DFT results

- Y4Ni2InSn4 (P-1), neutral In interstitial, 33-atom cell: HSE06 density of states within about 0.4 eV of the Fermi energy 0.359 states/eV per atom
- monoclinic V2Ti6CN3 (Cm): LDA density of states within about 0.4 eV of the Fermi energy 0.647 states/eV per atom
- cubic Cu6BiO8 (copper bismuth oxide) (Fm-3m): r²SCAN density of states within about 0.4 eV of the Fermi energy 0.560 states/eV per atom
- hexagonal Au2Ga2Sn intermetallic (P6_3/mmc), Si replacing Ga (Si(Ga)), sublattice concentration 1/12: HSE06 density of states within about 0.4 eV of the Fermi energy 0.272 states/eV per atom
- orthorhombic WNbS3Te (Pmm2), Al replacing W (Al(W)) (10-fold site), sublattice concentration 1/4: rVV10 density of states within about 0.4 eV of the Fermi energy 0.463 states/eV per atom
- monoclinic ZnSn4 intermetallic (C2/c): WC density of states within about 0.4 eV of the Fermi energy 0.471 states/eV per atom
- hexagonal Ag3Zn3Al intermetallic (P6_3/m), neutral Zn antisite on the Al site (Zn(Al)), 28-site supercell: HSE06 (remark: doubtful) density of states within about 0.4 eV of the Fermi energy 0.196 states/eV per atom
- In3Te4 (P-43m): HSE06 density of states within about 0.4 eV of the Fermi energy 0.468 states/eV per atom
- Ca2Mg3Ir (P63/mmc), Zr substituting for Ca, 1 in 12: SG4 density of states within about 0.4 eV of the Fermi energy 0.615 states/eV per atom
- cubic HfMnIrRh intermetallic (F-43m), neutral Rh antisite on the Mn site (Rh(Mn)), 32-site supercell: r²SCAN density of states within about 0.4 eV of the Fermi energy 0.363 states/eV per atom, spin polarization around the Fermi energy -8.31 %, total magnetization of the cell 36.18 μB, maximum atom-resolved spin moment 4.149 μB
- rhombohedral Mg2YCu9 intermetallic (R-3m): r²SCAN density of states within about 0.4 eV of the Fermi energy 0.419 states/eV per atom
- tetragonal Cu3AsSe4 (I-42m), Nb replacing Cu (Nb(Cu)) (site 2 of 2), sublattice concentration 1/15: HISS (remark: doubtful: the run may have ended in a false, metastable or unconverged electronic or spin state) density of states within about 0.4 eV of the Fermi energy 0.184 states/eV per atom